crystal & space group & case & theory & remark & ΔEf [eV] \\
\hline
alpha-Ta2C & P-3m1 & neutral C vacancy, 27-atom cell, C-rich & r²SCAN & doubtful & 3.3 \\
In4PAs3 & R3m & neutral In vacancy (site 3 of 4), 32-atom cell, from the pure elements & r²SCAN & - & 4.4 \\
orthorhombic ZrBeSi & Cmcm, No. 63 & point defect Vac_{Si}^{×}, 24-atom supercell, +0.75% in-plane biaxial strain, (10-10)-oriented in the ordered crystal's frame, pure-element reservoirs & LDA & - & 4.0 \\
orthorhombic Fe2Ni3Zn & Pmmm, No. 47 & point defect Fe_{Ni}^{×} (next to 4 Fe, 4 Ni and 4 Zn), 36-atom cell, chemical potentials of the pure elements & PBEsol & - & 0.5 \\
tetragonal LaNiSi & I4_1md, No. 109 & point defect La_{i}^{×}, 30-atom cell, chemical potentials of the pure elements & PBE & - & 2.6 \\
wurtzite CdSe & P63mc & neutral Se vacancy, 36-atom cell, Cd-rich & PBEsol & - & 1.5 \\
monoclinic MgCdZnO3 & Cm, No. 8 & point defect Mg_{Zn}^{×}, (11-20) biaxial strain ε = +1%, 24-atom cell, relative to the pure elements & PET-OMat-S (machine-learned potential) & - & -2.8 \\
stishovite (SiO2) & - & point defect Vac_{Si}^{×}, 24-site supercell, μ_Si at the Si-rich limit & PET-OMat-S (machine-learned potential) & - & 13.7 \\
tetragonal Ga2S2Te & I4_1md, No. 109 & point defect Ga_{i}^{×}, 30-atom cell, chemical potentials of the pure elements & PBE+D3(BJ) & - & 1.8 \\
trigonal ordered In0.5Ga0.5Se0.75Te0.25 & P3m1, No. 156 & point defect In_{Ga}^{×} (next to 1 In and 3 Se), 32-atom cell, chemical potentials of the pure elements & PET-OMat-S+D3(BJ) (machine-learned potential) & - & 0.0 \\
orthorhombic ordered Sn0.25Ge0.25Si0.5O2 & Imm2, No. 44 & point defect Vac_{O}^{×} (site 3 of 4), 36-atom cell, chemical potentials of the pure elements & PBEsol & - & 4.9 \\
trigonal ordered Sn0.125Ge0.875 & P3m1, No. 156 & point defect Vac_{Sn}^{×}, 32-site supercell, μ_Ge at the Ge-rich limit & PBE & doubtful: it includes the strain energy of another functional's geometry & 1.4 \\